Q: What does LDA give for ordered Ge0.25Si0.75O2 (No. 5) (+1.6% biaxial strain in the (001) plane)?
A: The hole mass (harmonic mean over directions) is 2.345 m_e, the energy relative to the unstrained cell is 0.821 meV/atom and the mean in-plane stress, positive in tension is 0.763 GPa.

Q: What does PBEsol give for a sheet of GaSbS3?
A: The electron affinity is 4.7 eV.

Task: estimate the PBE result for Ta3VSe10 (tantalum vanadium selenide) (No. 8) (-1% biaxial strain in the (001) plane).
Answer: volume 30 Å³/atom

Q: What does revPBE give for CuZnO2 (copper zinc oxide) (No. 160)?
A: The volume is 12 Å³/atom.

Task: estimate the SevenNet-l3i5 (machine-learned potential) result for Sr2PbTiO6 (strontium lead titanium oxide) (No. 87).
Answer: lowest optical phonon at the zone centre (negative if imaginary) -79.37 cm⁻¹

Q: What does PBEsol give for Ga2AlN3 (P63mc) (remark: doubtful)?
A: The birefringence (extraordinary less ordinary index) is 0.035.

Q: What does r2SCAN give for KLaHf2O6 (potassium lanthanum hafnium oxide) (No. 38)?
A: The volume is 14 Å³/atom.

Task: estimate the MACE-MPA-0 (machine-learned potential) result for GaAl2AsSb2 (No. 8).
Answer: formation energy -0.2 eV/atom